Simulation summary

crystal, system, theory, remark, ⁶⁹Ga A-tensor eigenvalue of least magnitude [MHz], ⁶⁹Ga principal hyperfine coupling constant (second largest in magnitude) [MHz], ⁶⁹Ga principal hyperfine coupling constant (largest in magnitude) [MHz]
hexagonal gallium mononitride, "Fe_Ga–V_N center, charge 0, spin 2, about Cs symmetry, nucleus: Ga with 3 N at 1.94 Å, 3.08 Å from the atom with the most spin", HSE, the isotropic part lacks core polarization, 9.41, 9.98, 12.9